formula, case, method, remark, vertical photoionization energy (hole release from charge +5) [eV]
m-hafnia, "Te_O, O site with Hf coordination number 4 and average bond distance 2.20 Å, supercell moment 1 μB for charge +5, 0 μB for charge +4, metastable atomic arrangement for charge +5", HSE, it has rearranged away from the named sites; one charge is never the lowest (negative U); an unsure charge correction; the host also self-traps holes; such energies were too low in their lab check, 1.81